Simulation summary

When neutral H at an interstitial site in GeS in R3m, No. 160 (Ge-rich limit, 32-atom supercell) is calculated with AM05 (remark: doubtful: it includes the strain energy of another functional's geometry), the formation energy E$_f$ is 1.45 eV.
We ran r2SCAN meta-GGA on a neutral S interstitial in LiSbS$_3$ in R3c, No. 161 (30-atom supercell, referenced to the pure elements) (remark: doubtful: it includes the strain energy of another functional's geometry) and found that its formation energy E$_f$ is 0.67 eV.
When neutral H at an interstitial site in tetragonal WSi$_2$ (27-atom supercell at -2.4% equibiaxial strain parallel to (001), W-rich growth conditions) is calculated with DFT (PBE), the formation energy E$_f$ is 1.80 eV.
When neutral antisite vanadium on the Ti sublattice in TiVO$_4$ in P1, No. 1 (36-atom supercell, referenced to the pure elements) is calculated with DFT (PBEsol), the formation energy E$_f$ is 1.93 eV.
We ran r2SCAN meta-GGA on a neutral C monovacancy (site 2 of 5) in SnSi$_4$C$_5$ in R3m, No. 160 (30-atom supercell, referenced to the pure elements) and found that its formation energy E$_f$ is 5.35 eV.
We ran PBE+D3(BJ) on neutral antisite Se on the S sublattice (site 2 of 3) in TiSn$_2$S$_3$Se$_3$ in P3m1, No. 156 (36-atom supercell, referenced to the pure elements) and found that its formation energy E$_f$ is 0.30 eV.
When a neutral K monovacancy in K$_2$TaNbO$_6$ in Fm$\bar{3}$m, No. 225 (40-atom supercell, referenced to the pure elements) is calculated with DFT (PBEsol), the formation energy E$_f$ is 4.43 eV.
We ran r2SCAN meta-GGA on a neutral Ga monovacancy in InGaTe$_2$ in R$\bar{3}$m, No. 166 (28-atom supercell, referenced to the pure elements) (remark: doubtful: it includes the strain energy of another functional's geometry) and found that its formation energy E$_f$ is -0.41 eV.